Calculated properties

Co2ZrSi2 (No. 139), under uniaxial strain of -1% in the [100] direction / DFT-PBEsol / N(E) within ~0.2 eV of EF 0.502 states/eV per atom / strain energy 0.998 meV/atom / uniaxial tensile stress (negative in compression) -2.564 GPa